Calculated properties

Formula, Symmetry, Theory, Electric field gradient V_zz at W [×10²¹ V/m²], Electric field gradient asymmetry η at the tungsten nucleus
Ir2Rh4W, C2/m, DFT-r2SCAN, 4.56, 0.47